Computed values

| Formula | Space group | Functional | Mean Bader basin volume V_Bader of Ca [Å³] | Mean Bader basin volume V_Bader of Cr [Å³] | Mean Bader basin volume V_Bader of O [Å³] |
|---|---|---|---|---|---|
| Ca2CrO4 | Pna21 | r2SCAN+U | 11.8 | 7.8 | 14.5 |